Simulation summary

MoPd3Si4 in Pm, at 8 GPa by r2SCAN+rVV10 -> density of states within about 0.2 eV of the Fermi level 0.371 states/eV per atom
V2SSe2 in P-3m1, at 4 GPa by RPBE -> density of states within about 0.2 eV of the Fermi level 0.702 states/eV per atom, largest spin moment on one atom 0.000 μB
PdNi3Ge4 in Pm, -3% uniaxial strain along [100] by LDA -> density of states within about 0.2 eV of the Fermi level 0.334 states/eV per atom
HfTa2O6 in P-3m1, with the lattice vectors of HfZr2O6 by optB86b-vdW+U -> density of states within about 0.2 eV of the Fermi level 0.414 states/eV per atom
MnCo7 in P4/mmm by vdW-DF-C09 -> density of states within about 0.2 eV of the Fermi level 1.581 states/eV per atom, spin polarisation near the Fermi level -12.97 %, largest spin moment on one atom 1.630 μB
tetragonal CsO2 in I4/mmm by r²SCAN -> density of states within about 0.2 eV of the Fermi level 2.295 states/eV per atom, mean Fermi velocity 0.938 10⁵ m/s
Ta2ZrSi6 in C222 by TPSS -> density of states within about 0.2 eV of the Fermi level 0.214 states/eV per atom
CrSi in P2_13, ε_biax = +3% in the (001) plane, all other strains zero by GGA-PBE -> density of states within about 0.2 eV of the Fermi level 1.164 states/eV per atom
AgCuCoAl in F-43m, at 10 GPa by GGA-PBEsol -> density of states within about 0.2 eV of the Fermi level 0.531 states/eV per atom, mean Fermi velocity 4.856 10⁵ m/s
B2 TiRh in Pm-3m by GGA-PBE -> density of states within about 0.2 eV of the Fermi level 1.369 states/eV per atom, mean Fermi velocity 3.526 10⁵ m/s
Ge3C in C2/m by r²SCAN -> density of states within about 0.2 eV of the Fermi level 0.047 states/eV per atom
SnVS2Se2, 2D slab by WC -> density of states within about 0.2 eV of the Fermi level 0.374 states/eV per atom, spin polarisation near the Fermi level 30.91 %, largest spin moment on one atom 0.489 μB
TaTiSi4 in Amm2, with the lattice vectors of ZrTiSi4 by LDA -> density of states within about 0.2 eV of the Fermi level 0.487 states/eV per atom
WTaS3Te in P3m1, with the lattice vectors of WReS3Te by PBE+D3(BJ) -> density of states within about 0.2 eV of the Fermi level 0.428 states/eV per atom
FePtPdNi in Pmmm by GGA-PBEsol -> density of states within about 0.2 eV of the Fermi level 0.821 states/eV per atom, mean Fermi velocity 3.129 10⁵ m/s, spin polarisation near the Fermi level -54.73 %, largest spin moment on one atom 3.256 μB
AuZn2 in I4/mmm, with the lattice vectors of AuCu2 by WC -> density of states within about 0.2 eV of the Fermi level 0.197 states/eV per atom, mean Fermi velocity 12.44 10⁵ m/s